(10-10) hexagonal Sc3Pd2In3 surface (space group #189), film thickness 12.8 Å by r2SCAN+rVV10+SOC => density of states within about 0.2 eV of the Fermi level 0.722 states/eV per atom